Simulation summary

crystal & space group & system & theory & remark & result \\
\hline
wurtzite GaN with In on 8.33% of the cation sites & - & (0001) film at -1% biaxial strain, one quasi-random Ga44In4N48 cell, uniform polarization reversal through the layered hexagonal structure & PBEsol & the same calculation in r2SCAN+rVV10 missed its lab check; real films switch at far lower fields & intrinsic switching field from the maximum slope of the energy path, forward 46.7 MV/cm; intrinsic coercive field for backward switching, from the steepest slope of the energy path 46.6 MV/cm \\
perovskite BaZrO3 with 1 Y for Zr and 1 Nb for Zr in 8 formula units & - & lowest arrangement found, stress-free, space group P4/m & HSE06 on r2SCAN+rVV10 geometries & not checked against measurements & calculated E$_g$ 4.1 eV \\
hexagonal La2O3 & P-3m1 & Co on La's site, net spin 5 μB at charge +1 and 4 μB at charge 0 & DD-r2SCAN & the host also self-traps holes; such barriers missed their lab check, and real ones can be far lower & classical hole-capture energy barrier from the crossing of the configuration-coordinate curves, initial charge 0 0.02 eV; Marcus barrier for hole capture in charge state 0 0.01 eV \\
wurtzite-type AlN(0001) layer contacted on both sides by grounded NiAl(110) electrodes & - & 8 cation planes thick, CsCl-type NiAl strained to fit the film, abrupt single-domain model, polarized from bottom to top, with one N moved from the film's outermost layer into the electrode at the top interface, one per 42 Å², neutral cell & PBEsol on r2SCAN+rVV10 geometries & not checked against measurements; the electrode is strained by up to 6.0%; includes a slide or shear of the stack; includes the electrode's rearranging & energy to transfer that N atom into the electrode 4.03 eV \\
alpha-quartz SiO2 & P3221 & C on Si's site next to interstitial Li, in its lowest form at each charge & r2SCAN & not checked against measurements & (+1/0) defect level above the top of the valence band 4.65 eV; pressure coefficient of the (+1/0) transition level relative to the valence band maximum 169 meV/GPa; pressure coefficient of the (+1/0) transition level relative to the conduction band, as depth below the CBM -76 meV/GPa \\
am-InGaZnO$_4$ with a surface OH concentration of 6.9 per nm² & - & N atom (in C6H17HfN2O; bonded to 2 C and Hf) of the adsorbed product of the step O-Hf(NEtMe)3* + H2O → O-Hf(NEtMe)2(OH)* + HNEtMe (earlier: Hf(NEtMe)4 binds at O-H and loses NEtMe as HNEtMe), 0.86 nm⁻² coverage & r2SCAN+rVV10 & one small patch, and a learned potential made the glass; the surface is metastable, as it has a lower form; the product may have lower forms & shortest N–C bond length 1.45 angstrom; longest N–C bond length 1.46 angstrom; bond distance R(N–Hf) 2.04 angstrom; height above the topmost non-hydrogen atom of the adsorbate-free surface 2.2 angstrom \\
gas-phase protolysis Sc(Me-amd)3 + CH3OH → Sc(Me-amd)2(CH3O) + HMe-amd & - & HMe-amd: N,N'-dimethylacetamidine, Me-amd: N,N'-dimethylacetamidinate & transition-state theory with Eckart tunneling on PBE0-D3(BJ)//ωB97X-D3(BJ) & the same calculation in ωB97M-V missed its lab check on rates; overstated, as the saddle lies below the reactants & log10 k$_{HPL}$ at 100 °C (k in cm³/molecule/s) -9.8; log10 k$_{HPL}$ at 200 °C (k in cm³/molecule/s) -10.9; log10 k$_{HPL}$ at 300 °C (k in cm³/molecule/s) -11.7; log10 k$_{HPL}$ at 400 °C (k in cm³/molecule/s) -12.2 \\
tungsten (W) & Im$\bar{3}$m & step along [01-1] (that of faces tilted towards (111)) on the (211) surface, obtained from the unreconstructed stepped (855) surface with single-layer steps and 11.8 Å terraces & PBEsol & the same calculation in r2SCAN+rVV10 missed its lab check; not converged with the slab's thickness or the k-mesh; depends on the convention for the terraces' area, here their perpendicular projection & energy to form one repeat length of step edge 444 meV; step line energy 99.6 meV/Å \\
Rh(111) slab, initially bare, with F surface coverage of 16.1 atoms per square nanometre & - & reaction F(g) → F(surface), surface unit cell of 0.75 nm² & RPBE//r2SCAN+rVV10 & r2SCAN+rVV10 missed its lab check; a rebuilt layer, which a real surface needn't reach; r2SCAN+rVV10's magnetism here may be an artefact & mean ΔE$_{rxn}$ from zero up to this coverage -2.82 eV \\
adsorbate-free anatase TiO$_2$(001) & - & etch step *TiCl + HCl(g) → *TiCl-Cl + H (on 1 O) (HCl splitting its H-Cl bond; once the site has reacted with 1 HCl), surface unit cell of 1.28 nm² & ωB97M-V//r2SCAN+rVV10 & not checked against measurements; other bonds change too; the product isn't quite the equation's; the surface is metastable, as it has a lower form & ΔE from the separated reactants to the product -0.71 eV \\
the reaction Cu(hfac)(cod)* → Cu(cod)* + hfac* on Al-terminated θ-CuAl2(001) precovered with 1.6 hfac per nm² & - & 1.83 nm² cell, cod: 1,5-cyclooctadiene, hfac: hexafluoroacetylacetonate & harmonic transition-state theory on r2SCAN+rVV10//rev-vdW-DF2 & the same calculation in rev-vdW-DF2 missed its lab check on clean surfaces' barriers; the barrier may be far too high, as the path may not begin at the reactant's lowest pose; the surface itself rearranges; the layer rearranges into a higher form than its reference, and a lower one may exist; may be too fast, as any rise to the separated fragments isn't counted & log10 of the reactive sticking coefficient at 300 °C, neglecting site blocking by the layer 0.0 \\
amorphous Ga$_2$O$_3$ & - & Ga atom (bonded to 5 O; 3.71 Å from the defect) at interstitial H (charge -1; as H on metal; nearest metals Ga at 1.6 Å, Ga at 1.8 Å, Ga at 2.8 Å, Ga at 2.8 Å and Ga at 3.0 Å) & r2SCAN & not checked against measurements; a learned potential made the glass; usually not the lowest form at this charge; includes a lasting rearrangement of the glass; without the cell's charged background, about 0.2 eV higher per unit of positive charge; with the core hole its sign may differ & initial-state ΔBE(Ga 1s) vs. the Ga mean in the defect-free film -0.07 eV; initial-state Ga 1s core-level binding energy shift relative to the same atom in the defect-free structure 0.03 eV \\
the aqueous cleavage of the Si-N bond of SiF3-NHSiH3 (a cluster model of silicon nitride) by HF2⁻ & - & 2 further explicit waters, etchant at 1 mol/L, associative path & B3LYP-D4/C-PCM & this method missed its lab check; a deeper minimum may come first, from which it would be higher; ωB97M-V's Si-N barriers are far below those from measured etch rates & free energy rise between the two structures that determine the ωB97M-V barrier (25 °C) 30.9 kJ/mol \\
GaN(0001) with H$_2$O adsorbed on a quarter of the first-layer Ga atoms and OH on all the others & - & C atom (in C2H5Zn; bonded to 2 H, C and Zn) of the adsorbed product of the step O-H* + ZnEt2 → O-ZnEt* + C2H6, 0.95 nm⁻² coverage & HSE06 ΔSCF on r2SCAN+rVV10 geometries & its lab check passed, but had no case like this; the slab has an unscreened polarization field; the surface is metastable, as it has a lower form; the slab's own field lowers the top's lines by roughly 0.2 eV against the substrate's; the product may have lower forms & C 1s binding energy (referenced to the vacuum level of the adsorbate-free surface, calibrated to one measured line) 287.99 eV \\
initially clean buckled-dimer Si(100)-p(2×2) with 13.5 F atoms added per nm² & - & one impact of a neutral 50 eV Ar atom, incident at 30° from the normal, on a line that passes 1.53 Å from F 1.0 Å above the top and 1.74 Å from F 0.9 Å above the top, slab at 0 K & r2SCAN molecular dynamics & one trajectory, not a mean & final kinetic energy E$_k$ of the atoms left behind after a 702 fs simulation 6.93 eV; change in potential energy ΔU at the end of the trajectory, t = 702 fs 14.09 eV; cumulative energy removed by heat-bath damping at the end of the run (t = 702 fs) 29.00 eV \\
breaking of the Si-N bond of Si(OSiH$_3$)(NH$_2$)$_2$-NHSiH$_3$ by a pair of HF in water (silicon oxynitride cluster model) & - & associative route in 1 M pre-associated etchant with 3 extra explicit solvent waters & PBE0-D3(BJ)/SMD//B3LYP-D4 & this method missed its lab check & relative Gibbs energy of the pre-reactive complex (25 °C, separated reactants as zero) -7.9 kJ/mol; Gibbs free energy change at 25 °C from the separated reactants to transition state 1 (Si-F bond-forming step) 9.5 kJ/mol; G$_{rel}$ of the 1st intermediate (adduct, T = 25 °C, referenced to separated reactants) -40.7 kJ/mol; free energy at 25 °C of the second activated complex (2 hydrogen transfers) relative to the sum of the individual reactant free energies -40.9 kJ/mol; ΔG of the second intermediate vs. separated reactants (adduct, 25 °C) -59.3 kJ/mol; Gibbs free energy of TS3 (Si-O bond formation) relative to the separated reactants at 25 °C -34.0 kJ/mol \\